Computed values

- PtSe (R3m, rhombohedral): optB88-vdW (remark: without LO-TO splitting) highest zone-center phonon frequency 228 cm⁻¹
- Ag2InBS4 (I-4): PET-OMat-S (machine-learned potential) elastic constant C44 25.32 GPa, Poisson's ratio (Hill average) 0.357, longitudinal speed of sound in a polycrystal 4.454 km/s, transverse speed of sound in a polycrystal 2.098 km/s, elastic Debye temperature 256.5 K
- Zr2PdAl3 (R-3m), +3% uniaxial strain along [1-100]: PET-OMat-S (machine-learned potential) lowest optical phonon at the zone centre (negative if imaginary) 112.3 cm⁻¹
- V<sub>2</sub>InLuO<sub>8</sub> (I-4m2, tetragonal): DFT-r2SCAN calculated smallest direct gap 3.094 eV
- NbTa2Ge2Si4 (C222): DFT (LDA) density of states within about 0.2 eV of the Fermi level 0.373 states/eV per atom
- ordered AlP<sub>0.5</sub>As<sub>0.5</sub> (Pmc2<sub>1</sub>, orthorhombic): CAM-B3LYP calculated band gap 5.19 eV
- MgCN<sub>2</sub> (I-4m2, tetragonal): DFT-PBEsol (remark: without LO-TO splitting) highest zone-center phonon frequency 2135 cm⁻¹
- WTaCu2 (P-6m2): rev-vdW-DF2 density of states within about 0.2 eV of the Fermi level 0.698 states/eV per atom, mean Fermi velocity 4.577 10⁵ m/s
- Hf4IrAu (P4/mmm), +3% uniaxial strain along [001], other dimensions held: DFT-r2SCAN density of states within about 0.2 eV of the Fermi level 0.492 states/eV per atom, uniaxial stress, positive in tension 5.483 GPa
- TaCu (Cmcm): BEEF-vdW formation energy 0.14 eV per atom
- In<sub>3</sub>Sc<sub>6</sub>PN<sub>2</sub> (C2/m, monoclinic): DFT-HSE06 volume 18.6 Å³ per atom
- NaLiBe2Sb2 (P-3m1), +2.4% uniaxial strain along [11-20]: DFT-PBEsol (remark: without LO-TO splitting) highest zone-center phonon frequency 470 cm⁻¹